We ran PBE on the CrB-type zirconium monosilicide(0 0 1) surface and found that its work function φ is 3.56 eV.
When the Ba2InPd2(2 0 -1) surface in C2/c is calculated with r²SCAN, the work function φ is 2.71 eV.
We ran r²SCAN on the osmium monosilicide(2 1 0) surface in Pm-3m and found that its work function φ is 4.85 eV.
When the Al8As9Zn(1 0 0) surface in Imm2 is calculated with r²SCAN, the work function φ is 5.56 eV.
When the (111) surface of YPt in Pm-3m is calculated with r²SCAN, the work function φ is 3.20 eV.
We ran r²SCAN on the Au8Mg(0 0 1) surface in C2/m and found that its work function φ is 5.20 eV.
When the RuSc2(0 0 1) surface in I4/mmm is calculated with PBE, the work function φ is 3.18 eV.
We ran PBE on the PtV3(1 1 1) surface in Pm-3m and found that its work function φ is 4.67 eV.
We ran PBE on the EuGe2-type barium disilicide(11-20) surface and found that its work function φ is 3.01 eV.
We ran r²SCAN on the CaPaRu2(3 1 1) surface in Fm-3m and found that its work function φ is 2.79 eV.
When the InLaSi(0 0 1) surface in Imma is calculated with r²SCAN, the work function φ is 4.38 eV.
When the (0001) surface of LaThN2 in P63/mmc is calculated with r²SCAN, the work function φ is 2.89 eV.
We ran r²SCAN on the (0001) surface of KScCu2Sn2 in R-3m and found that its work function φ is 1.72 eV.
We ran r2SCAN+rVV10 on the AsHfTe(0 1 1) surface in Immm and found that its work function φ is 4.99 eV.
We ran r²SCAN on the Ca3InNi5(0 1 0) surface in Imma (no spin) and found that its work function φ is 3.72 eV.
We ran PBE on the AcSi2(10-11) surface in P6/mmm and found that its work function φ is 3.56 eV.